When a neutral vacant calcium site (Va(Ca)) in calcium lanthanum iron oxide Ca2LaFeO6 (space group R-3, no. 148) (40-atom cell) is calculated with r2SCAN (remark: not the ground state), the net spin moment of the cell is 14 μB and the largest spin moment on one atom is 2.514 μB. We ran r²SCAN+rVV10 on a neutral vacant palladium site (Va(Pd)) in K2PdF3Cl (space group Amm2, no. 38) (28-atom cell) and found that its net spin moment of the cell is 0.000 μB and its largest spin moment on one atom is 0.534 μB.